BaSc₂Si₂O₈ (P3̄) by PBE (remark: doubtful: it includes the strain energy of another functional's geometry) -> ΔHf -3.1 eV per atom
SnGe₂Se₃ (Cm) by PET-OMAD-S (machine-learned potential) -> ΔHf -0.3 eV per atom
WReS₂Se₂ (P6̄m2) by optB88-vdW -> ΔHf -0.5 eV per atom
cesium tin fluoride (CsSnF₃) (Pm3̄m) by PET-MAD-S 1.6 (machine-learned potential) -> ΔHf -2.6 eV per atom
ordered Ru₂As₀.₅P₀.₅ (P4mm) by r2SCAN -> ΔHf -0.1 eV per atom
WPCl (P6̄m2) by PBE+D3(BJ) -> ΔHf 0.0 eV per atom
Nb₄CN₃ (Pmn2₁) by PBE -> ΔHf -1.0 eV per atom
ordered Sn₀.₂₅Ge₀.₃₇₅Si₀.₃₇₅ (P3m1) by rVV10 (remark: doubtful: it includes the strain energy of another functional's geometry) -> ΔHf 0.1 eV per atom
HfSi₇C₈ (P3m1) by PBE -> ΔHf -0.2 eV per atom
In₂GaP₃ (Cm) by PBEsol -> ΔHf -0.3 eV per atom
ordered Mg₀.₅Zn₀.₅Te (P3m1) by PBEsol -> ΔHf -0.6 eV per atom
Co₃Ni (P6̄m2) by PET-OMat-S (machine-learned potential) -> ΔHf 0.0 eV per atom
α-germanium selenide (Pnma) by PET-OMat-S (machine-learned potential) (remark: doubtful: it includes the strain energy of another functional's geometry) -> ΔHf -0.2 eV per atom [experimental value: formation enthalpy -50.3 kJ/mol (298.15 K, fluorine combustion calorimetry)]
lead titanate (PbTiO₃) (Amm2) by rev-vdW-DF2 -> ΔHf -2.5 eV per atom [experimental value: PbTiO3 (macedonite, P4mm): formation enthalpy -1198.7 kJ/mol (298.15 K)]
TiCO₄ (Cmmm) by SCAN (remark: doubtful: it includes the strain energy of another functional's geometry) -> ΔHf -1.1 eV per atom
Bi₂SeTe₂, free-standing 2D crystal by PBE -> ΔHf -0.3 eV per atom
Al₃As₂Sb (Cm) by LAK (remark: doubtful: it includes the strain energy of another functional's geometry) -> ΔHf -0.4 eV per atom
NbMoN₂ (P6₃/mmc) by PBEsol (remark: doubtful: it includes the strain energy of another functional's geometry) -> ΔHf -1.0 eV per atom
GaIn₂As₂Sb (P3m1) by PET-OMAD-S (machine-learned potential) -> ΔHf -0.1 eV per atom
cadmium gallate spinel by WC (remark: doubtful: it includes the strain energy of another functional's geometry) -> ΔHf -1.8 eV per atom [experimental value: formation enthalpy -324.1 kcal/mol (298 K)]
Li3Ge2 (P4/mbm) by PBE -> ΔHf -0.3 eV per atom
In₂AlAsSb₂ (I4̄m2) by r2SCAN (remark: doubtful: it includes the strain energy of another functional's geometry) -> ΔHf -0.3 eV per atom
GeZr₂NbO₈ (P4̄m2) by PBEsol -> ΔHf -2.7 eV per atom
Co₂Pt₂TiGe (P6̄m2) by PBEsol -> ΔHf -0.3 eV per atom
ordered CaCl₁.₅Br₀.₅ (P3m1) by PET-MAD-S 1.6+D3(BJ) (machine-learned potential) -> ΔHf -2.7 eV per atom
Au₃In₃N₂Bi₂ (P4mm) by PBEsol -> ΔHf 0.5 eV per atom
GaAlSeO₆ (P4̄2₁m) by LDA (remark: doubtful: it includes the strain energy of another functional's geometry) -> ΔHf -2.0 eV per atom
ordered VMoS₀.₅Se₃.₅ (P3m1) by r2SCAN+rVV10 (remark: doubtful: it includes the strain energy of another functional's geometry) -> ΔHf -0.8 eV per atom
Ta2N2PCl (Pc) by PBE -> ΔHf -0.7 eV per atom
ordered In₀.₂₅Ga₀.₂₅Al₀.₅Sb (P1), ordered P1 structure with 54% unlike-atom pairs by r2SCAN+D3(BJ) (remark: doubtful: it includes the strain energy of another functional's geometry) -> ΔHf -0.2 eV per atom
ordered Sn₀.₂₅Ge₀.₅Si₀.₂₅O₂ (Immm) by r2SCAN -> ΔHf -2.0 eV per atom
SrCr₃Fe₄O₁₂ (Im3̄) by PBE+U -> ΔHf -1.9 eV per atom